Simulation summary

Crystal & Space group & System & Theory & Remark & Conduction-band effective mass [m_e] \\
\hline
CsYbSe$_2$ & P6$_3$/mmc & - & hybrid DFT (HSE06) & - & 0.44 \\
BaAgNaSe$_2$ & Cmme & on the lattice of BaAgCuSe2 & hybrid DFT (HSE06) & - & 0.19 \\
AcLaTl$_2$Te$_3$Se & C2/m & +1% biaxial strain in the (001) plane, other dimensions held & DFT (PBEsol) & - & 0.70 \\
β-NaC$_2$N$_3$ & - & - & DFT (PBEsol) & - & 1.40 \\
PbCd4Se5 & Imm2 & -4.5% uniaxial strain along [001] & TM & - & 0.61 \\
Ca$_3$PClBr$_2$ & P4/mmm & on the lattice of Ca3AsClBr2 & DFT (r2SCAN) & - & 0.44 \\
InAlO$_3$ & R3c & -1.5% biaxial strain in the (0001) plane, other dimensions held & DFT (PBEsol) & - & 0.30 \\
bismuth diselenide (BiSe$_2$) & C2/m & - & rev-vdW-DF2 & doubtful & 0.20 \\
CaZnPH & P6$_3$mc & - & DFT (r2SCAN) & - & 0.40 \\
CBr$_2$Se$_4$ & Pna2$_1$ & -1.5% uniaxial strain along [010] & r2SCAN+D3(BJ) & doubtful: it relaxed to a cell whose proportions differ from the given one's by over 8% & 0.51 \\
Cd$_2$GeSe$_4$ & I-42m & - & DFT (r2SCAN) & - & 0.19 \\
Li2SiSeO6 & R3 & - & mBEEF & - & 0.97 \\
CsSbTe2 & R3m & - & vdW-DF2 & - & 0.14 \\
HfTa$_3$O$_6$ & R-3 & - & DFT (PBEsol) & - & 2.74 \\
TiW$_2$O$_8$ & P-3m1 & - & r2SCAN+rVV10 & - & 0.88 \\
In$_3$GaP$_4$ & Amm2 & +2.25% biaxial strain in the (001) plane, other dimensions held & DFT (r2SCAN) & - & 0.07 \\
Mg6SnO8 & Fm-3m & -1.5% biaxial strain in the (001) plane & MS0 & - & 0.36 \\
Ca2NiPdO6 & R3 & - & DFT (PBEsol) & doubtful & 3.87 \\
C$_6$H$_5$IN$_2$ & P-1 & - & DFT (LDA) & doubtful & 3.64 \\
AgAlGeO$_4$ & I-4 & +2.4% biaxial strain in the (001) plane, other dimensions held & HLE17 & - & 0.60 \\
Sr$_4$Hf$_3$O$_{10}$ & I4/mmm & at 10 GPa & rSCAN & - & 0.49 \\
Be4MgTe5 & I-4m2 & - & DFT (PBEsol) & doubtful & 0.36 \\
cesium auride (CsAu) & Pm-3m & at 4 GPa & DFT (PBEsol) & - & 0.16 \\
Be$_2$Mg$_3$Se$_2$Te$_3$ & R3m & -1% biaxial strain in the (0001) plane & DFT (PBEsol) & - & 0.21 \\